DFT results

PuLaO2Te (I4mm) was studied in HSE06, where its calculated least direct gap equals 2.39 eV.
Within HSE06, HgRb2Se (Fm-3m) is found to have a calculated least direct gap of 2.77 eV, a calculated band gap with spin-orbit coupling of 2.49 eV and a calculated least direct gap with spin-orbit coupling of 2.49 eV.
Ni2Na2O5 (P1) was studied in r2SCAN+U, where its calculated least direct gap equals 1.49 eV.
Cu2GaAlSe4 (I-4) was studied in HSE06, where its calculated least direct gap equals 1.78 eV and its calculated band gap with spin-orbit coupling equals 1.75 eV. Experiment gives CuAl0.5Ga0.5Se2 (alloy) a band gap of 2.21 eV (single crystal, 10 K, from A exciton series, wavelength-modulated reflectivity).
LiCrVP2O10H2 (P1) was studied in HSE06, where its calculated least direct gap equals 2.58 eV.
Zn2CuTl3F9 (C2/m) was studied in r2SCAN, where its calculated least direct gap equals 1.29 eV and its calculated band gap with spin-orbit coupling equals 1.12 eV.
Within HSE06, AgSc2InTe4 (Cmcm) is found to have a calculated least direct gap of 0.42 eV, a calculated band gap with spin-orbit coupling of 0.18 eV and a calculated least direct gap with spin-orbit coupling of 0.39 eV.
Ba2N2S (C2/c) was studied in HSE06, where its calculated least direct gap equals 1.49 eV.
C15H12N4O4S (P-1) was studied in HSE06, where its calculated least direct gap equals 2.83 eV and its calculated band gap with spin-orbit coupling equals 2.83 eV.
C3H12NNaO8P2 (P-1) was studied in r2SCAN+rVV10, where its calculated least direct gap equals 5.58 eV.
Within HSE06, KNbO7Se2 (Cmc21) is found to have a calculated least direct gap of 4.42 eV and a calculated band gap with spin-orbit coupling of 4.38 eV.
GaNa3K6Sb4 (P63/mmc) was studied in HSE06, where its calculated least direct gap equals 1.44 eV, its calculated band gap with spin-orbit coupling equals 1.32 eV and its calculated least direct gap with spin-orbit coupling equals 1.32 eV.
Fe2NiSe4 (Cm) was studied in HSE06, where its calculated least direct gap equals 0.26 eV.
Within r2SCAN+U, PuCa2Na3O6 (C2/m) is found to have a calculated least direct gap of 1.96 eV and a calculated band gap with spin-orbit coupling of 1.95 eV.
Within HSE06, C16H20S2Si2 (P21/c) is found to have a calculated least direct gap of 3.00 eV and a calculated band gap with spin-orbit coupling of 2.99 eV.
Within HSE06, Y2NiPdO6 (P21/c) is found to have a calculated least direct gap of 3.04 eV.